First-principles data

When the band of the O-H stretch of hydrogen-bonded OH bonded to two Ga (the highest in wavenumber of 4 such; 2 modes per cell) on hydroxylated (010)-oriented β-Ga2O3 surface with 5.8 × 10¹⁴ terminal and 5.8 × 10¹⁴ bridging OH per cm² (1.4 nm² cell) is calculated with GGA-PBEsol (remark: not checked against measurements; rough, from few k-points), the sum of the two in-plane components of the infrared intensity per cell is 1800 km/mol.
When the band of the Si-O stretch of OH bonded to Si (mixed with the torsion of OH bonded to Si; motion of the slab's own bonds; 2 modes per cell) at the reacting site after the step O-H* + Hf(NEtMe)4 → O-Hf(NEtMe)3* + HNEtMe on α-cristobalite SiO2(101) with a single-silanol density of 4.9 nm⁻² (1.6 nm² cell) is calculated with rev-vdW-DF2 (remark: not checked against measurements; the product may have lower forms), the per-cell infrared absorption intensity for light polarized normal to the surface is 51 km/mol.
We ran r²SCAN+rVV10 on the band of the symmetric Si-H stretch of SiH3 bonded to Ge (mixed with the antisymmetric Si-H stretch of SiH3 bonded to Si; 2 modes per cell) at the reacting site after the step Si2H6(g) → SiH3* + SiH3* (at neighbouring atoms of two dimers in one row (bare Si and bare Ge)) on Si(001)-2×1 with adsorbed H on all spectator sites (2.4 nm² cell) (remark: not checked against measurements; this method's intensities are noisy on Si and Ge, and weak ones by twofold or more; the product may have lower forms) and found that its per-cell infrared absorption intensity for light polarized normal to the surface is 27 km/mol.
We ran GGA-PBEsol on the band of the scissor of NH2 bonded to two Si (one mode per cell) at the reacting site after the step N-MoF5* + N2H4 → N-MoF4(NHNH2)* + HF (earlier: MoF6 binds at N-H and loses F as HF; one surface proton had also moved) on β-Si3N4(0001) (NH2: 6.0 nm⁻², NH: 6.0 nm⁻²) (1.5 nm² cell) (remark: not checked against measurements; the product may have lower forms) and found that its per-cell infrared absorption intensity for light polarized normal to the surface is 14 km/mol.
When the band of the O-H stretch of hydrogen-bonded OH2 bonded to Zr (3 modes per cell) on hydroxylated monoclinic ZrO2(-111) slab carrying 2.3 terminal OH groups, 2.3 bridging OH groups and 2.3 H2O molecules per square nanometer (1.3 nm² cell) is calculated with r²SCAN+rVV10 (remark: not checked against measurements), the per-cell infrared absorption intensity for light polarized normal to the surface is 17 km/mol.
When the band of the bend of GeH bonded to Ge and two Si (mixed with the bend of GeH bonded to two Ge and Si; 4 modes per cell) on hydrogen-covered (100) face of Si0.5Ge0.5 (2×1 phase, one H bound to each dimer atom) (1.2 nm² cell) is calculated with rev-vdW-DF2 (remark: not checked against measurements; one random arrangement of the alloy), the per-cell infrared absorption intensity for light polarized normal to the surface is 0.9 km/mol.
When the band of the bend of OH bonded to two Hf (the 3rd highest in wavenumber of 5 such; one mode per cell) at the reacting site after the step O-H* + HfI4 → O-HfI3* + HI on hydroxylated monoclinic HfO2(-111), with 2.3 terminal OH and 2.3 bridging OH per nm² (1.3 nm² cell) is calculated with r²SCAN+rVV10 (remark: not checked against measurements; the product may have lower forms), the per-cell infrared absorption intensity for light polarized normal to the surface is 4.4 km/mol.
We ran GGA-PBEsol on the band of the Al-F stretch of F bonded to Al (3 modes per cell) on AlN(0001), with three F for every four top Al atoms (1.0 nm² cell) (remark: not checked against measurements; the slab has an unscreened polarization field; rough, from few k-points) and found that its sum of the two in-plane components of the infrared intensity per cell is 16 km/mol.
When the band of the rock of CH3 bonded to three Ru (mixed with the antisymmetric C-H stretch of CH3 bonded to three Ru; the higher in wavenumber of 2 such; one mode per cell) at the reacting site before the step Me* + H* → CH4 (earlier: CH4 dissociates at a bond to H) on bare Ru(0001) (1.0 nm² cell) is calculated with rev-vdW-DF2 (remark: not checked against measurements), the per-cell infrared absorption intensity for light polarized normal to the surface is 0.1 km/mol.
We ran rev-vdW-DF2 on the band of the Al-N stretch of N bonded to Al and two C (mixed with the motion of the slab's own bonds; one mode per cell) at the reacting site after the step SiMe3(NMe2) → SiMe3* + NMe2* on bare α-Al2O3(0001) (1.4 nm² cell) (remark: not checked against measurements; the product may have lower forms) and found that its per-cell infrared absorption intensity for light polarized normal to the surface is 11 km/mol.
We ran rev-vdW-DF2 on the band of the rock of NH2 bonded to Ga (mixed with the wag of NH2 bonded to Ga; 6 modes per cell) on GaN(10-10) surface with each top-layer Ga capped by one NH2 and each top-layer N by one H (1.0 nm² cell) (remark: not checked against measurements) and found that its per-cell infrared absorption intensity for light polarized normal to the surface is 1.6 km/mol.
When the band of the antisymmetric C-H stretch of CH3 bonded to C (the higher in wavenumber of 2 such; one mode per cell) at the reacting site after the step EtSH → SEt* + H* (EtSH dissociates at a bond to H) on bare Cu(111) surface (0.9 nm² cell) is calculated with GGA-PBEsol (remark: not checked against measurements; the product may have lower forms), the per-cell infrared absorption intensity for light polarized normal to the surface is 0.3 km/mol.